Computed values

Crystal	System	Method	Remark	Result
reaction Si(CH3)3(N(C(CH3)(NCH3))(CH3))* → Me-amd* + Si(CH3)3* on Ru(0001)	Me-amd: N,N'-dimethylacetamidinate	RPBE//rev-vdW-DF2	-	energy of the transition state relative to the gas-phase reactant 1.64 eV
the reaction SiCl2* → SiCl* + Cl* on Si-terminated C54-TiSi2(111) precovered with 17.6 Si per nm²	1.36 nm² cell	RPBE//rev-vdW-DF2	the layer has a lower arrangement that the search missed; the surface itself rearranges; the layer rearranges into a lower form than its reference; the search may have missed a lower arrangement of the layer	energy of the transition state relative to the gas-phase reactant -1.32 eV; energy of the transition state less that on the clean surface, both relative to the gas -0.81 eV